amorphous HfO₂ surface with an OH density of 6.7 nm⁻², MoCl5 adsorbed on a full inhibitor layer of acetylacetone (enol) (bound by Hacac + OH* → C5H7O2* + H2O; 3.3 per nm²), less one molecule per cell,, 1.19 nm² cell / transition-state theory on optB88-vdW//r2SCAN+rVV10 (remark: not checked against measurements; one patch of a glass that a learned potential made; with estimated vibrations) / molecular desorption activation energy from the local Arrhenius slope at 400 °C 0.83 eV / base-10 logarithm of the rate constant for desorption of the intact molecule in s⁻¹ at 250 °C 8.6 / base-10 logarithm of the rate constant for desorption of the intact molecule in s⁻¹ at 400 °C 10.4 / base-10 logarithm of the rate constant for desorption of the intact molecule in s⁻¹ at 550 °C 11.5
the gas-phase ion-pair formation e⁻ + PtOCl → PtO⁺ + Cl⁻ + e⁻ / ωB97M-V//ωB97X-D3(BJ) (remark: not checked against measurements; a ground state's spin is unsure; spin-contaminated) / thermodynamic threshold (T = 0 K) 9.38 eV
HfSiO4 in I41/amd, B on Si's site, charge +1, spin 1, about C2v symmetry / PBEsol on HSE06 geometries (remark: a lower, rearranged state exists; another electronic state than HSE06's) / net spin magnetization summed over all B sites -0.03 electrons / net spin magnetization summed over all Hf sites -0.03 electrons / net spin magnetization summed over all O sites 2.06 electrons / net spin magnetization summed over all Si sites 0.00 electrons
beta-Si₃N₄, defect pair of a vacant N site and C replacing Si, in its lowest form at each charge / HSE (remark: not checked against measurements) / V_rel (q = +3, E_F = VBM) -1.8 Å³ / Ω_rel for q = +3 with E_F at the conduction-band minimum 4.9 Å³ / rate of change of the formation energy with equibiaxial tensile strain in (001), charge +3, Fermi level at the top of the valence band -190 meV/% / minimum ∂E_form/∂ε over orientations, uniaxial tension along [100] with lateral relaxation, charge state +3, Fermi level at E_v -99 meV/% / strain coefficient of the formation energy (tension positive) for uniaxial loading along [100] with free lateral relaxation, most positive over orientations, charge +3, Fermi level at E_V 26 meV/%
NO(ads) on Rh(211) / rev-vdW-DF2 / ZPE change on adsorption 0.06 eV / sum of net atomic Bader charges over the adsorbate -0.38 e / Δφ on adsorption at 1.07 nm² per adsorbate 0.22 eV / upper end of the adsorbate's harmonic vibrational spectrum 1590 cm⁻¹
amorphous Si4O5N2, one CO2 molecule / rev-vdW-DF2 on r2SCAN+rVV10 geometries (remark: not checked against measurements; a learned potential made the glass; for the intact gas, which may also react with the glass) / dissolution energy at the most favourable site (referenced to the free gas, negative for binding, 5-cell median) -0.27 eV
isolated neutral K–Hg atom pair, lowest electronic state found, head-on collision, by centre-of-mass energy / scalar-relativistic CCSD(T) (remark: not checked against measurements) / distance of closest approach r_0 at E = 1 eV 2.576 angstrom / distance of closest approach r_0 at E = 3 eV 2.216 angstrom / distance of closest approach r_0 at E = 10 eV 1.804 angstrom / distance of closest approach r_0 at E = 30 eV 1.459 angstrom / distance of closest approach r_0 at E = 100 eV 1.131 angstrom / distance of closest approach r_0 at E = 300 eV 0.872 angstrom
amorphous Ga-Zn-O with Ga:Zn = 1:5, O atom (bonded to 1 Ga and 2 Zn; 3.94 Å from the defect) at interstitial H (charge +1; as a hydroxyl; nearest metals Zn at 2.4 Å, Zn at 2.6 Å, Zn at 2.6 Å, Zn at 2.6 Å and Zn at 2.7 Å) / HSE06 on r2SCAN geometries (remark: such values missed their lab check; a learned potential made the glass) / C_Q (e²qQ/h) of ¹⁷O 4.41 MHz
isolated neutral Te–Ta atom pair, lowest electronic state found, spin-unrestricted / scalar-relativistic r2SCAN / net number of unpaired spins at a separation of 1.1 Å 1 / net number of unpaired spins at a separation of 1.2 Å 1 / net number of unpaired spins at a separation of 1.3 Å 1 / net number of unpaired spins at a separation of 1.4 Å 3 / net number of unpaired spins at a separation of 1.5 Å 3 / net number of unpaired spins at a separation of 1.6 Å 3
Co(CO)₂ + Br⁺ + 2e⁻ channel in the electron ionization of gas-phase CoBr(CO)₂ / ωB97M-V//ωB97X-D3(BJ) (remark: not checked against measurements; the double hybrid and the other functionals disagree) / thermodynamic threshold (T = 0 K) 15.06 eV
HfZrO4 in Pc, Al on Hf's site, polar orthorhombic phase, Hf and Zr in alternate (001) planes, charge 0, spin 1/2, about C1 symmetry, nucleus: Hf with 7 O at 2.01 to 2.44 Å, 2.44 Å from the atom with the most spin / PBEsol on HSE06 geometries (remark: a lower, rearranged state exists; the isotropic part lacks core polarization) / isotropic hyperfine coupling constant of ¹⁷⁷Hf -9.65 MHz / ¹⁷⁷Hf anisotropic hyperfine parameter b (A∥ = a + 2b) -0.23 MHz
Si(111):H with one H per top Si, etch step (*Si)SiH3 → *SiH + SiH2(g) (SiH2 leaving), 1.15 nm² cell / rev-vdW-DF2//r2SCAN+rVV10 (remark: r2SCAN+rVV10 missed its lab check on desorption; a structure isn't fully relaxed) / reaction energy with the separated products as the final state 2.77 eV